First-principles data

## copper (Cu) (Fm-3m), cleavage fracture on a (111) plane decorated with Y_Cu substitutional defects, Γ_Y = 4.52 nm⁻² (1 per 4 primitive 2D cells), cell charge q = 0, cleaved between atomic planes spaced by 2.06 Å
RPBE on rescaled r2SCAN geometries results
remark: not checked against measurements
change in the work of rigid separation from the pure host value, per yttrium atom: -0.90 eV
rigid-block cohesive strength estimated at the separation of maximum traction in r2SCAN: 8.93 GPa
relative change in maximum cleavage stress with respect to the pristine crystal, estimated at the separation where the r²SCAN traction peaks: -48.5 %

## cobalt (Co) (P63/mmc), cleavage fracture on a (0001) plane decorated with Y_Co substitutional defects, Γ_Y = 4.78 nm⁻² (1 per 4 primitive 2D cells), cell charge q = 0, cleaved between atomic planes spaced by 1.98 Å
PBEsol results
remark: not checked against measurements
change in the work of rigid separation from the pure host value, per yttrium atom: -1.01 eV
maximum traction under rigid separation: 28.9 GPa
relative change in peak traction with respect to the pure crystal: -20.4 %